DFT results

[r2SCAN+rVV10] AgBr6LiTc (space group P-31c): formation energy = -0.80 eV/atom